First-principles data

KSr(NH2)3 in P21/c
functional: r²SCAN
electron band mass: 0.47 m_e

BaScHS2 in P4/mmm, #123
functional: r²SCAN
electron band mass: 0.52 m_e

K2PtCl4 in P4/mmm
functional: r2SCAN+rVV10
electron band mass: 0.89 m_e

C2H6PONSCl2 in P-1, #2
functional: r2SCAN+rVV10
electron band mass: 1.90 m_e

C9H9ClO3 in P21, #4
functional: r2SCAN+rVV10
electron band mass: 9.90 m_e

Cu2C4N2H3SCl in P-1, #2
functional: r2SCAN+rVV10
electron band mass: 3.60 m_e

PaOCl in C2/m
functional: r2SCAN+rVV10
electron band mass: 3.30 m_e

C16H14N4NiO6S4 in P-1, #2
functional: r2SCAN+rVV10
electron band mass: 3.30 m_e